Computed values

potassium hexachlorostannate(IV) (Fm-3m, cubic) (+2.4% strain along [110], no Poisson relaxation) was studied in DFT (LDA), where its average nearest-neighbor distance ⟨d_NN⟩ equals 2.637 Å, its shortest center-to-vertex distance in the Cl coordination polyhedron equals 2.416 Å and its largest Cl–ligand distance in the first coordination shell equals 2.421 Å. FeCo2Ni (P4/mmm) (+1% biaxial strain in the (100) plane, other dimensions held) was studied in DFT-PBEsol, where its average nearest-neighbor distance ⟨d_NN⟩ equals 2.468 Å, its shortest center-to-vertex distance in the Co coordination polyhedron equals 2.468 Å and its largest Co–ligand distance in the first coordination shell equals 2.491 Å. Within DFT-PBEsol, Ga₃Sb₂As (P3m1, trigonal) (ε_biax = +1.5% in the (0001) plane, all other strains zero) is found to have an average nearest-neighbor distance ⟨d_NN⟩ of 2.577 Å, a shortest center-to-vertex distance in the As coordination polyhedron of 2.479 Å and a largest As–ligand distance in the first coordination shell of 2.583 Å. Within DFT-PBEsol, SnGeSi (C2/m, monoclinic) (ε_biax = +1% in the (001) plane, all other strains zero) is found to have an average nearest-neighbor distance ⟨d_NN⟩ of 2.479 Å, a shortest center-to-vertex distance in the Si coordination polyhedron of 2.365 Å and a largest Si–ligand distance in the first coordination shell of 2.601 Å. Within DFT-PBEsol, KLaHf₂O₆ (Fm-3m, cubic) (keeping the KLaTi₂O₆ lattice) is found to have an average nearest-neighbor distance ⟨d_NN⟩ of 2.104 Å and a Hf-site bond length averaged over the 6 nearest neighbours of 1.943 Å. Within DFT-PBEsol, Li2La2PbSi2 (Cmc21) (on the lattice of Li2La2Si2Ge) is found to have an average nearest-neighbor distance ⟨d_NN⟩ of 2.665 Å and a Pb-site bond length averaged over the 3 nearest neighbours of 2.601 Å. CaCdOTe (Cmcm, orthorhombic) (keeping the SrCdOTe lattice) was studied in rev-vdW-DF2, where its average nearest-neighbor distance ⟨d_NN⟩ equals 2.500 Å and its Ca-site bond length averaged over the 4 nearest neighbours equals 2.887 Å. Within PBE+D3(BJ), Sb2SSeI2 (P21/m) (-2.4% uniaxial strain along [001], other dimensions held) is found to have an average nearest-neighbor distance ⟨d_NN⟩ of 2.761 Å, a shortest center-to-vertex distance in the S coordination polyhedron of 2.512 Å and a largest S–ligand distance in the first coordination shell of 2.680 Å. indium monoselenide (I4/mcm, tetragonal) (keeping the InTe lattice) was studied in DFT-PBEsol, where its average nearest-neighbor distance ⟨d_NN⟩ equals 2.864 Å and its Se-site bond length averaged over the 2 nearest neighbours equals 2.645 Å. ordered BiI₀.₅Br₀.₅ (Cm, monoclinic) (+1.5% shear, axes [100] and [010]) was studied in PBE+D3(BJ), where its average nearest-neighbor distance ⟨d_NN⟩ equals 3.011 Å, its shortest center-to-vertex distance in the Bi coordination polyhedron equals 2.942 Å and its largest Bi–ligand distance in the first coordination shell equals 3.116 Å. MgHf2O5 (Cmcm) (-2.4% uniaxial strain along [010], other dimensions held) was studied in DFT-r2SCAN, where its average nearest-neighbor distance ⟨d_NN⟩ equals 1.991 Å, its shortest center-to-vertex distance in the Hf coordination polyhedron equals 1.946 Å and its largest Hf–ligand distance in the first coordination shell equals 2.216 Å. Within DFT-PBEsol, Ti₃CoSi₈ (Pm-3m, cubic) (keeping the CoNi₃Si₈ lattice) is found to have an average nearest-neighbor distance ⟨d_NN⟩ of 2.192 Å and a Ti-site bond length averaged over the 8 nearest neighbours of 2.390 Å. An atomically thin sheet of SnPtSe₄ (biaxially strained in plane by +1.2%) was studied in DFT-PBEsol, where its average nearest-neighbor distance ⟨d_NN⟩ equals 2.547 Å, its distance between the outermost atomic planes equals 2.961 Å, its shortest center-to-vertex distance in the Pt coordination polyhedron equals 2.514 Å and its largest Pt–ligand distance in the first coordination shell equals 2.519 Å. Within DFT-PBEsol, TaMoN (P3m1, trigonal) (keeping the HfMoN lattice) is found to have an average nearest-neighbor distance ⟨d_NN⟩ of 2.150 Å and a Ta-site bond length averaged over the 3 nearest neighbours of 2.164 Å. ordered W₀.₂₅Mo₀.₇₅S₂ (Pmm2, orthorhombic) (ε_biax = +3% in the (010) plane, all other strains zero) was studied in r²SCAN+rVV10, where its average nearest-neighbor distance ⟨d_NN⟩ equals 2.427 Å, its shortest center-to-vertex distance in the Mo coordination polyhedron equals 2.429 Å and its largest Mo–ligand distance in the first coordination shell equals 2.440 Å. Within DFT-PBE, WReO₆ (P4/mmm, tetragonal) (+3.6% shear, axes [001] and [100]) is found to have an average nearest-neighbor distance ⟨d_NN⟩ of 1.900 Å, a shortest center-to-vertex distance in the O coordination polyhedron of 1.887 Å and a largest O–ligand distance in the first coordination shell of 1.929 Å. Within DFT-PBEsol, CdGeAs2 (I-42d) (on the lattice of CdSiAs2) is found to have an average nearest-neighbor distance ⟨d_NN⟩ of 2.452 Å and a Ge-site bond length averaged over the 4 nearest neighbours of 2.408 Å. Within r²SCAN+rVV10, GaBP₂ (P-3m1, trigonal) (keeping the AlBP₂ lattice) is found to have an average nearest-neighbor distance ⟨d_NN⟩ of 2.169 Å and a Ga-site bond length averaged over the 6 nearest neighbours of 2.483 Å. tantala (Pmmn, orthorhombic) (ε_biax = +2.4% in the (001) plane, all other strains zero) was studied in DFT-PBEsol, where its average nearest-neighbor distance ⟨d_NN⟩ equals 1.964 Å, its shortest center-to-vertex distance in the Ta coordination polyhedron equals 1.932 Å and its largest Ta–ligand distance in the first coordination shell equals 2.248 Å. Pd2TeSeS2 (Pc) (+3.6% uniaxial strain along [001], other dimensions held) was studied in DFT-r2SCAN, where its average nearest-neighbor distance ⟨d_NN⟩ equals 2.338 Å, its shortest center-to-vertex distance in the S coordination polyhedron equals 2.266 Å and its largest S–ligand distance in the first coordination shell equals 2.430 Å. Within DFT-PBEsol, Ba₂HfZrO₆ (P4/mmm, tetragonal) (+2.25% strain along [001], no Poisson relaxation) is found to have an average nearest-neighbor distance ⟨d_NN⟩ of 2.265 Å, a shortest center-to-vertex distance in the Hf coordination polyhedron of 2.086 Å and a largest Hf–ligand distance in the first coordination shell of 2.116 Å. LaLuAl₂O₆ (P-3m1, trigonal) (ε_biax = +2.25% in the (11-20) plane, all other strains zero) was studied in DFT-r2SCAN, where its average nearest-neighbor distance ⟨d_NN⟩ equals 1.962 Å, its shortest center-to-vertex distance in the Al coordination polyhedron equals 1.805 Å and its largest Al–ligand distance in the first coordination shell equals 1.829 Å. Within DFT-PBEsol, Cs₂Pb₂Br₃Cl₃ (R-3m, rhombohedral) (ε_biax = +2% in the (0001) plane, all other strains zero) is found to have an average nearest-neighbor distance ⟨d_NN⟩ of 3.131 Å, a shortest center-to-vertex distance in the Pb coordination polyhedron of 2.845 Å and a largest Pb–ligand distance in the first coordination shell of 2.972 Å. K2CdSiSe4 (I-4) (+1.5% uniaxial strain along [110], other dimensions held) was studied in DFT-PBE, where its average nearest-neighbor distance ⟨d_NN⟩ equals 2.633 Å, its shortest center-to-vertex distance in the Se coordination polyhedron equals 2.308 Å and its largest Se–ligand distance in the first coordination shell equals 2.309 Å.